[PBEsol + SOC] Y3SiTe2 [Immm]: plasma frequency = 3.7 eV, ⟨v_F²⟩^(1/2) = 0.64 ×10⁶ m/s, sum of the spin-up and spin-down DOS at the Fermi energy = 0.34 per eV per atom, electron-phonon coupling strength = 0.24, transport e-ph coupling strength (λ_tr) = 0.29, phonon energy at which the cumulative transport electron-phonon coupling reaches half its total = 14 meV
[r2SCAN+rVV10] CrP2S6 [R3], at 300 K: third-order force as a percentage of the second-order force for classical thermal displacements = 18, 100 × τ_4ph⁻¹/τ_total⁻¹ for heat-carrying modes = 5, percentage contribution of tunneling to thermal conductivity = 1